Computed values

## h-BN [P63/mmc], C on B's site next to interstitial H, at the measured lattice, charge +1, spin 1/2, about C3v symmetry
PBEsol on HSE06 geometries results
remark: this charge is never the stable one
net spin on all the B atoms: 0.06 electrons
net spin on all the C atoms: 0.05 electrons
net spin on all the H atoms: 0.15 electrons
net spin on all the N atoms: 0.74 electrons